We ran PBEsol on monoclinic Bi₂Ca₂O₅ in P2₁/c and found that its average volume per atom is 15.5 Å³/atom.